Computed values

Crystal  Space group  System  Method  Remark  Result
beta-Ga2O3  C2/m  Fe on Ga's site next to Si on Ga's site, charge +1, spin 5/2, on the Ga site with 4 O at a mean 1.84 Å and the Ga site with 6 O at a mean 2.00 Å, about Cs symmetry, nucleus: Ga with 4 O at 1.83 to 1.87 Å, 3.34 Å from the atom with the most spin, mean of 2 alike  DD-PBE0 on HSE06 geometries  the isotropic part lacks core polarization  ⁶⁹Ga isotropic hyperfine coupling 3.81 MHz; anisotropic part (A∥ − a_iso)/2 of the ⁶⁹Ga hyperfine interaction 0.73 MHz
a-InZnO (In:Zn = 5:1)  -  O atom (neighbours In at 2.22 Å (which has 6 O), In at 2.22 Å (5 O), In at 2.25 Å (6 O), In at 2.29 Å (5 O); 2.43 Å from the defect) at an O vacancy (charge +2; the missing O was bonded to 3 In; nearest metals In at 2.3 Å, In at 2.4 Å, In at 2.4 Å, In at 3.2 Å and In at 3.5 Å), broadening = 1 eV, energy calibrated to expt. ZnO peak  r2SCAN with a full core hole  such values missed their lab check; a learned potential made the glass  onset energy of the oxygen K-edge NEXAFS spectrum at the 0.25 Mb level 531.26 eV; center of gravity of the O K-edge absorption from 528 to 548 eV 538.23 eV; energy of the 1st of 3 peaks in the oxygen K-edge X-ray absorption spectrum 532.6 eV; O K-edge NEXAFS peak energy (2nd peak out of 3) 538.7 eV; hν at O K-edge XAS peak 3 of 3 540.6 eV
Al-substituted Ge dangling-bond site (two Ge and one O back-bonds) near the GeO2/Ge(001) interface  -  0.8 angstroms inside the germanium from interface 1  r²SCAN  one site in one model; shallow levels aren't counted; the defect moves or rebonds away from this site  stable defect charge state q from VBM to CBM of Ge -2 e
Al(acac)(CH3)2* dissociating to Al(acac)(CH3)* + CH3* at Cu(111)  -  acac: acetylacetonate  optB88-vdW//rev-vdW-DF2  the same calculation in rev-vdW-DF2 missed its lab check  forward activation barrier from the adsorbed reactant 0.69 eV; transition-state energy referenced to the vapor-phase reactant -0.21 eV
bare Ta(110) surface  -  N atom (in NH; bonded to H, and to 4 Ta of the surface) of the adsorbed product of the step NH2* → NH* + H* (earlier: NH2 is adsorbed alone), coverage 0.81 × 10¹⁴ cm⁻²  RPBE ΔSCF on r2SCAN+rVV10 geometries  not checked against measurements; the product may have lower forms  shift in N 1s core ionisation energy (binding energy plus adsorbate-free surface work function) relative to nitrogen attached to 3 H in NH3 gas -3.48 eV
loss of one H atom from adsorbed CH3CH(CH2)NCCH3 to the Co/Si-terminated CoSi2(110) surface, leaving CH3C(CH2)NCCH3* and H*  -  -  harmonic transition-state theory on rev-vdW-DF2  this method missed its lab check on barriers; the surface itself rearranges  log10 k_b (s⁻¹ per site, unit coverages) at 300 °C 8.0
C1 Ti1  #225  Sn dopant on a Ti site (Sn_Ti), chemical potentials bounded by the elemental phases or spontaneous vacancy formation, competing compounds not considered  r²SCAN  not checked against measurements  heat of solution of bulk tin at the Ti-rich limit 5.23 eV; heat of solution of bulk tin at the C-rich limit 4.43 eV
Si(CH3)2(CHCH2) adsorbed on the Al/Cu-terminated (101) surface of θ-CuAl2  -  -  rev-vdW-DF2  -  d_min(C–Al), adsorbate C to surface Al 2.01 Å; d_min(Si–Cu), adsorbate Si to surface Cu 2.55 Å; d_min(Si–Al), adsorbate Si to surface Al 2.65 Å; d(C–C) in the adsorbate 1.54 Å; length of the longest C-Si bond within the adsorbed species 1.90 Å